crystal & symmetry & system & measured & method & calculated bandgap energy [eV] \\
\hline
YMn2Zn & R3m & - & - & DFT-PBEsol & 0.0 \\
MgCuAl4 & C2/m & - & - & hybrid DFT (HSE06) & 0.0 \\
magnesium germanium phosphide & I-42d & - & MgGeP2 (sphalerite, F-43m): band gap = 2.0 eV & r2SCANh & 2.2 \\
ordered In0.2Ga0.8P0.2As0.8 & Cm & - & - & hybrid DFT (HSE06) & 1.2 \\
HfZrSnS6 & Cm & +2% biaxial strain in the (001) plane & - & evGW0@PBEsol & 1.5 \\
HfZnCuAl & F-43m & - & - & hybrid DFT (HSE06) & 0.0 \\
elpasolite Cs2NaLuBr6 & Fm-3m & - & - & RS-DDH & 6.7 \\
strontium orthosilicate & I4/mmm & - & - & RS-DDH & 6.6 \\
MgHg2BeTe4 & P-4m2 & - & - & hybrid DFT (HSE06) & 1.4 \\
In2NP & P3m1 & at 1 GPa & - & r2SCAN+D4 & 0.0 \\
VRh2Ir & P4/mmm & - & - & HSEsol & 0.0 \\
HfZr2Rh6Ga3 & Immm & - & - & hybrid DFT (HSE06) & 0.0 \\